With r²SCAN, we obtain for In4NPAs2 (space group P-42m) (P = 0.5 GPa) (remark: doubtful) a mean density of states in a window of roughly ±0.2 eV centred on EF of 0.037 states/eV per atom. Calculations on MoSeTe (space group P-6m2) (+1.5% equibiaxial strain in (0001)) with rev-vdW-DF2 (remark: doubtful: the gap is so narrow that the bands may be inverted) yield a hole effective mass (harmonic mean over directions) of 0.856 m_e. With PBEsol+D3(BJ), we obtain for GaCu6Si (space group Pmm2) a mean density of states in a window of roughly ±0.2 eV centred on EF of 0.271 states/eV per atom. Calculations on Ru2TiHfO8 (space group P2/m) (+1.2% [100] uniaxial strain) with GGA-PBEsol yield a cell volume per atom of 11 Å³ per atom. With PBE+U, we obtain for VMnY2O6 (space group P21/c) a magnetic moment of 0.6 μB per atom. Calculations on dilithium tungstate (Li2WO4) (space group Fd-3m) (-1.2% equibiaxial strain in (001)) with GGA-PBEsol (remark: without LO-TO splitting) yield a highest Γ-point phonon frequency of 929 cm-1. Calculations on SnZrSr2O6 (space group I4/m) (-1.6% [001] uniaxial strain) with GGA-PBEsol yield a ⟨ε⊥⟩ of 0.472 %. Calculations on NiCo3Si8 (space group Cmmm) (uniaxial strain ∥ [010]: +2%, transverse dimensions constant) with LDA yield a mean density of states in a window of roughly ±0.4 eV centred on EF of 0.274 states/eV per atom.